Simulation summary

1. Ge(100)-(2×1) with every dimer capped by one OH and one H, the OH groups aligned on one side of the row, surface Ge atom (bonded to O and Ge, and to 2 O of the adsorbate; 1.2 Å below the adsorbate-free surface's top heavy atom) beside reacted O3 (split into O (on Ge) and O2 (on Ge)), θ = 0.78 nm⁻²: HSE06 ΔSCF on r²SCAN+rVV10 geometries (remark: a 3p hole stands in for the 3d one; other products may be lower) Ge 3d5/2 binding energy (referenced to the vacuum level of the adsorbate-free surface, calibrated to one measured line) 35.39 eV, Ge 3d5/2 BE shift from the substrate signal 1.43 eV